Calculated properties

According to r2SCAN, an O atom (neighbours Ga at 1.80 Å (which has 3 O), Ga at 1.81 Å (4 O); 3.23 Å from the defect) at an O vacancy holding one H (charge 0; as H on metal; the missing O was bonded to 2 In, 1 Ga and 1 Zn; nearest metals In at 2.0 Å, Zn at 2.2 Å, Ga at 2.4 Å, In at 2.9 Å and Ga at 3.5 Å) in amorphous mixed oxide of indium, gallium and zinc in the atomic proportions 2:3:1 (remark: a learned potential made the glass; it may ionize in a larger cell; this form is never the stable one in HSE06) has a net s spin on the atom (in its PAW sphere) of 0.003 electrons and a net p spin on the atom (in its PAW sphere) of 0.049 electrons.

According to HSE06 on r²SCAN geometries, an H atom (neighbours Zn at 1.67 Å (which has 3 O), In at 1.83 Å (4 O); nearest O at 2.32 and 2.72 Å) at an O vacancy with one H 3.4 Å away (charge 0; as H on metal; the missing O was bonded to 3 In and 1 Zn; the metals nearest to the vacant site are Ga at 1.7 Å, In at 1.8 Å, In at 2.3 Å, Zn at 2.9 Å and In at 3.6 Å) in amorphous mixed oxide of indium, gallium and zinc in the atomic proportions 2:1:1 (remark: a learned potential made the glass; this form is never the stable one in HSE06) has a net s spin on the atom (in its PAW sphere) of 0.002 electrons.

According to LAK on r²SCAN geometries, an In atom (neighbours O at 2.12, 2.43 and 2.45 Å; H at 1.76 Å; nearest metal Zn at 3.09 Å; 1.69 Å from the defect) with the most spin in its sphere at an O vacancy with one H 2.7 Å away (charge 0; as H on metal; the missing O was bonded to 2 In and 1 Zn; the metals nearest to the vacant site are In at 1.7 Å, Zn at 2.1 Å, In at 2.2 Å, In at 3.1 Å and Zn at 3.7 Å) in amorphous indium-zinc oxide (1:1 In:Zn) (remark: a learned potential made the glass; this form is never the stable one in HSE06) has a net s spin on the atom (in its PAW sphere) of 0.078 electrons, a net p spin on the atom (in its PAW sphere) of 0.136 electrons and a net d spin on the atom (in its PAW sphere) of 0.000 electrons.

At the HSE06 on r²SCAN geometries level, an O atom (neighbours Ga at 1.84 Å (which has 4 O), Ga at 1.88 Å (5 O), In at 2.09 Å (4 O); 2.92 Å from the defect) at an O vacancy with one H 3.9 Å away (charge 0; as H on metal; the missing O was bonded to 1 In and 2 Ga; the metals nearest to the vacant site are Ga at 1.8 Å, In at 1.8 Å, Ga at 2.3 Å, In at 3.3 Å and Ga at 3.5 Å) in amorphous indium-gallium oxide (1:5 In:Ga) (remark: a learned potential made the glass; this form is never the stable one in HSE06) shows a net s spin on the atom (in its PAW sphere) of 0.006 electrons and a net p spin on the atom (in its PAW sphere) of 0.057 electrons.

According to LAK on r²SCAN geometries, an O atom (neighbours Ga at 1.86 Å (which has 4 O), Ga at 1.89 Å (5 O), Ga at 1.99 Å (4 O); 2.48 Å from the defect) at an O vacancy (charge +1; the missing O was bonded to 2 Ga and 1 Zn; nearest metals Ga at 1.6 Å, Zn at 1.8 Å, Ga at 3.1 Å, Zn at 3.3 Å and Ga at 3.5 Å) in amorphous gallium-zinc oxide (2:1 Ga:Zn) (remark: a learned potential made the glass; this form is never the stable one in HSE06) has a net s spin on the atom (in its PAW sphere) of 0.014 electrons and a net p spin on the atom (in its PAW sphere) of 0.079 electrons.

According to r2SCAN, a Ga atom (neighbours O at 1.86, 1.86 and 1.89 Å; H at 1.69 Å; nearest metal Zn at 2.82 Å; 1.69 Å from the defect) at an O vacancy holding one H (charge 0; as H on metal; the missing O was bonded to 1 Ga and 2 Zn; nearest metals Ga at 1.7 Å, Zn at 2.0 Å, Zn at 2.1 Å, Ga at 2.9 Å and Zn at 3.3 Å) in amorphous gallium-zinc oxide (1:1 Ga:Zn) (remark: a learned potential made the glass; it may ionize in a larger cell; this form is never the stable one in HSE06) has a net s spin on the atom (in its PAW sphere) of 0.004 electrons, a net p spin on the atom (in its PAW sphere) of 0.012 electrons and a net d spin on the atom (in its PAW sphere) of 0.011 electrons.

According to HSE06 on r²SCAN geometries, an O atom (neighbours Ga at 1.85 Å (which has 3 O), Zn at 1.95 Å (4 O), In at 2.08 Å (5 O); 3.04 Å from the defect) at an O vacancy with one H 2.2 Å away (charge 0; as H on metal; the missing O was bonded to 2 In and 1 Ga; the metals nearest to the vacant site are Ga at 1.7 Å, In at 2.0 Å, In at 2.4 Å, Ga at 3.4 Å and Zn at 3.5 Å) in amorphous mixed oxide of indium, gallium and zinc in the atomic proportions 3:1:2 (remark: a learned potential made the glass; this form is never the stable one in HSE06) has a net s spin on the atom (in its PAW sphere) of 0.006 electrons and a net p spin on the atom (in its PAW sphere) of 0.041 electrons.

At the LAK on r²SCAN geometries level, an H atom (neighbours Zn at 1.58 Å (which has 2 O), Ga at 1.85 Å (4 O); nearest O at 2.48 and 2.56 Å) at an O vacancy with one H 2.4 Å away (charge 0; as H on metal; the missing O was bonded to 1 Ga and 3 Zn; the metals nearest to the vacant site are Ga at 1.7 Å, Zn at 2.1 Å, Zn at 2.1 Å, Zn at 2.5 Å and Ga at 3.2 Å) in amorphous Ga-Zn oxide (Ga:Zn = 1:5) (remark: a learned potential made the glass; this form is never the stable one in HSE06) shows a net s spin on the atom (in its PAW sphere) of 0.011 electrons.

According to HSE06 on r²SCAN geometries, an In atom (neighbours O at 2.11, 2.14, 2.20 and 2.53 Å; nearest metal In at 3.30 Å; 2.01 Å from the defect) with the most spin in its sphere at an O vacancy holding one H (charge 0; as H on metal; the missing O was bonded to 2 In and 1 Ga; nearest metals In at 2.0 Å, Ga at 2.2 Å, Ga at 2.9 Å, In at 3.3 Å and In at 3.6 Å) in amorphous In-Ga oxide (In:Ga = 3:1) (remark: a learned potential made the glass; it may ionize in a larger cell; this form is never the stable one in HSE06) has a net s spin on the atom (in its PAW sphere) of 0.240 electrons, a net p spin on the atom (in its PAW sphere) of 0.064 electrons and a net d spin on the atom (in its PAW sphere) of -0.001 electrons.

At the LAK on r²SCAN geometries level, a Zn atom (neighbours O at 1.90, 1.93 and 2.01 Å; nearest metal Ga at 3.18 Å; 2.15 Å from the defect) at an O vacancy holding one H (charge 0; as H on metal; the missing O was bonded to 1 In, 1 Ga and 1 Zn; nearest metals Ga at 1.8 Å, Zn at 2.2 Å, In at 2.5 Å, Zn at 3.2 Å and Ga at 3.2 Å) in amorphous mixed oxide of indium, gallium and zinc in the atomic proportions 1:2:1 (remark: a learned potential made the glass; this form is never the stable one in HSE06) shows a net s spin on the atom (in its PAW sphere) of 0.007 electrons, a net p spin on the atom (in its PAW sphere) of 0.013 electrons and a net d spin on the atom (in its PAW sphere) of 0.011 electrons.

At the r2SCAN level, a Ga atom (neighbours O at 1.79, 1.83, 1.86 and 2.02 Å; nearest metal Ga at 2.82 Å; 2.17 Å from the defect) at an O vacancy (charge +1; the missing O was bonded to 3 Ga; nearest metals Ga at 1.9 Å, Ga at 2.2 Å, Ga at 3.1 Å, Ga at 3.1 Å and Ga at 3.2 Å) in amorphous Ga$_2$O$_3$ (a-Ga$_2$O$_3$) (remark: a learned potential made the glass; this form is never the stable one in HSE06) shows a net s spin on the atom (in its PAW sphere) of 0.005 electrons, a net p spin on the atom (in its PAW sphere) of 0.007 electrons and a net d spin on the atom (in its PAW sphere) of 0.002 electrons.

According to LAK on r²SCAN geometries, an In atom (neighbours O at 2.12, 2.18, 2.19, 2.22, 2.29 and 2.54 Å; nearest metal Zn at 3.01 Å; 6.35 Å from the defect) at an O vacancy holding one H (charge 0; as H on metal; the missing O was bonded to 1 Ga and 2 Zn; nearest metals Zn at 1.6 Å, Zn at 2.0 Å, Ga at 2.3 Å, In at 3.1 Å and Ga at 3.4 Å) in amorphous mixed oxide of indium, gallium and zinc in the atomic proportions 5:1:3 (remark: a learned potential made the glass; it may ionize in a larger cell; this form is never the stable one in HSE06) has a net s spin on the atom (in its PAW sphere) of 0.003 electrons, a net p spin on the atom (in its PAW sphere) of 0.002 electrons and a net d spin on the atom (in its PAW sphere) of 0.000 electrons.